First-principles data

[RPBE] W diffusion along the Σ19 (116)[1-10] symmetric tilt grain boundary in bcc Mo (remark: the same calculation in r2SCAN missed its lab check): energy of the substitutional W above the most stable state of W there = 0.00 eV, energy of the pair of substitutional W and a vacancy on Mo sites above the most stable state of W there = 0.98 eV, energy of the W interstitial or interstitialcy above the most stable state of W there = 0.34 eV
[r²SCAN+rVV10] Si(100)-(2×1), with one OH and one H on each dimer, and every OH on the same side of the row, band of the Si-O stretch of O bonded to Hf and Si (mixed with the antisymmetric Hf-O stretch of O bonded to Hf and Si; the lower in wavenumber of 2 such; one mode per cell) at the reacting site after the step O-H* + O-HfCl3* → (O)2HfCl2* + HCl (earlier: HfCl4 binds at O-H and loses Cl as HCl), 1.2 nm² cell (remark: the product may have lower forms): harmonic wavenumber = 830 cm-1, harmonic wavenumber with D in place of H = 830 cm-1
[RPBE//rev-vdW-DF2] Al(CH₃)₃* → Al(CH₃)₂* + CH₃* on Al₃Ti(110) with Al termination and a N(CH₃)₂ precoverage of 3.6 per nm², 1.4 nm² cell (remark: this method puts whole depositions too far uphill; an adsorbed state may be short-lived; it may split as it lands; the layer rearranges into a higher form than its reference, and a lower one may exist): reaction energy (each species adsorbed separately) = 0.51 eV
[r²SCAN+rVV10] short-circuited RuAl(110)/ZrO₂(001)/RuAl(110) capacitor with a ferroelectric Pca2_1 film, 8 cation planes thick, CsCl-type RuAl strained to fit the film, abrupt single-domain model, polarization counted from cubic fluorite, polarized from bottom to top, with one O moved from the film's outermost layer into the electrode at the bottom interface, one per 80 Å², neutral cell, planes counted from the interface that the polarization points away from (remark: not checked against measurements): mean cation Bader charge in cation plane 7 = 2.68 e, mean cation Bader charge in cation plane 8 = 2.35 e
[binary-encounter-Bethe (BEB) theory on G0W0 levels//ωB97X-D3(BJ)] gaseous RhOBr2, name: dibromooxorhodium (remark: not checked against measurements): electron-impact ionization rate coefficient (Maxwellian electrons, kT = 2 eV) = 3.9e-16 m³/s, electron-impact ionization rate coefficient (Maxwellian electrons, kT = 3 eV) = 3.4e-15 m³/s, electron-impact ionization rate coefficient (Maxwellian electrons, kT = 5 eV) = 2.2e-14 m³/s, electron-impact ionization rate coefficient (Maxwellian electrons, kT = 10 eV) = 1.1e-13 m³/s
[LAK on r²SCAN geometries] amorphous indium gallium oxide with an atomic In:Ga ratio of 2:1, O atom (bonded to 3 In; 2.79 Å from the defect) at an O vacancy holding one H (charge -1; as H on metal; the missing O was bonded to 2 In and 1 Ga; nearest metals Ga at 1.9 Å, In at 2.2 Å, In at 2.3 Å, In at 3.0 Å and In at 3.6 Å) (remark: such values missed their lab check; a learned potential made the glass; it may ionize in a larger cell; metals trap two of the electrons, and in HSE06 such forms are almost never as stable as charge +1; includes a lasting rearrangement of the glass): quadrupole coupling C_Q of ¹⁷O = 5.06 MHz
[B3LYP-D4/C-PCM] aqueous InF₂(H₂O)-NHIn(OH)₂(H₂O) + HF₂⁻ reaction (In–N cleavage, InN cluster model), 3 further explicit waters, etchant at 1 mol/L, a path on which the metal first binds the new group (remark: this method missed its lab check; the metal has fewer neighbors than in many solids, so may react far more easily than its film; the metal may hold too few waters; ωB97M-V's barriers on metals are below measured ones; forms with a further bridge, which can be much lower, were left out): Gibbs energy rise at 25 °C (between the two points that set ωB97M-V's barrier) = 74.1 kJ/mol
[HSE06 on r²SCAN geometries] amorphous In-Ga-Zn oxide (In:Ga:Zn = 5:1:6), In atom (with a share of the trapped electrons; neighbours O at 2.11, 2.12 and 2.20 Å; nearest metal Zn at 3.06 Å; 1.71 Å from the defect) at an O vacancy with one H 2.7 Å away (charge -1; as H on metal; the missing O was bonded to 2 In and 2 Zn; the metals nearest to the vacant site are In at 1.7 Å, Zn at 1.9 Å, In at 2.0 Å, Zn at 2.7 Å and Ga at 3.6 Å) (remark: such values missed their lab check, which had only other elements; a learned potential made the glass; it may ionize in a larger cell; metals trap two of the electrons, and in HSE06 such forms are almost never as stable as charge +1): quadrupole coupling C_Q of ¹¹⁵In = -361 MHz, field-gradient asymmetry η = 0.36
[DFT (r2SCAN)] amorphous In-Ga-Zn oxide (In:Ga:Zn = 1:3:6), H atom (of a hydroxyl; nearest O at 0.973 and 2.10 Å; its O has Zn at 1.97 Å (which has 4 O), Zn at 2.10 Å (3 O), Zn at 2.12 Å (4 O)) at interstitial H (charge -1; as a hydroxyl; nearest metals Zn at 2.6 Å, Zn at 2.7 Å, Zn at 2.9 Å, Ga at 3.0 Å and In at 3.2 Å) (remark: such values missed their lab check, which had only other elements; a learned potential made the glass; it may ionize in a larger cell; metals trap two of the electrons, and in HSE06 such forms are almost never as stable as charge +1): quadrupole coupling C_Q of ²H = 0.275 MHz, field-gradient asymmetry η = 0.04
[HISS] wurtzite GaN (space group P63mc), Be on Ga's site next to a vacancy of Ga, net spin 3 μB at charge -1 and 2 μB at charge -2, in a metastable form at charge -2 (remark: the spin is unsure; such values missed their lab check): vertical emission energy if radiative (electron capture at charge -1) = 1.15 eV, vertical photoionization energy (electron release from charge -2) = 2.57 eV, vertical emission energy if radiative (hole capture at charge -2) = 1.49 eV, vertical photoionization energy (hole release from charge -1) = 2.91 eV
[G0W0@ωB97X-D3(BJ)//ωB97X-D3(BJ)] gaseous AgCl(NH3), name: amminechlorosilver (remark: not checked against measurements): binding energy of occupied level 1 (counted from the highest, with levels of like energy grouped) = 9.2 eV, binding energy of occupied level 2 (counted from the highest, with levels of like energy grouped) = 9.5 eV, binding energy of occupied level 3 (counted from the highest, with levels of like energy grouped) = 11.6 eV, binding energy of occupied level 4 (counted from the highest, with levels of like energy grouped) = 12.1 eV, binding energy of occupied level 5 (counted from the highest, with levels of like energy grouped) = 15.0 eV, binding energy of occupied level 6 (counted from the highest, with levels of like energy grouped) = 19.0 eV
[r²SCAN+rVV10] freestanding (101)-oriented rutile GeO₂ (P42/mnm) film 6 cation layers thick, 2×1 cell, with 6 H2O taken up on each face per 46 Å² cell (remark: not checked against measurements): energy relative to the bulk rutile (P42/mnm) phase and free H2O at 0 K = -214.9 meV per cation
[rev-vdW-DF2] transition state of boron in-diffusion at the (100) surface of rhodium, 1.7 B atoms/nm², between its most stable site on the surface and that up to 2.15 Å deep: height of B above the clean surface's top atoms = -0.38 Å, distance from B to the nearest Rh = 1.91 Å, Bader charge of B = 0.40 e
[DFT (PBEsol)] single aluminum adatom at the B-type step edge, with its triangular microfacet, on zinc (0001) (remark: the same calculation in r2SCAN+rVV10 missed its lab check on metal adatoms; the adatom is metastable, as it's lower once it enters or rearranges the surface): adsorption energy at the step's foot, from the free atom (negative if bound) = -3.220 eV
[hybrid DFT (HSE06)] wurtzite ZnO, Mn dopant on a Zn site, charge 0, spin 5/2, about C3v symmetry, nucleus: Zn with 4 O at 1.97 to 1.98 Å, 3.22 Å from the atom with the most spin, mean of 3 alike (remark: the isotropic part lacks core polarization): principal ⁶⁷Zn hyperfine value (smallest in size) = 0.22 MHz, principal ⁶⁷Zn hyperfine value (middle in size) = 0.36 MHz, principal ⁶⁷Zn hyperfine value (largest in size) = 0.68 MHz
[TASK on r²SCAN geometries] crystalline Si₃Ge (P-4m2) with 1.9×10²⁰ cm⁻³ of Sb impurities at 1.56% Ge-site occupancy, ordered alloy, periodic array of neutral dopants, at the undoped r2SCAN lattice, no spin-orbit coupling (remark: not checked against measurements): number of free electrons per dopant = 1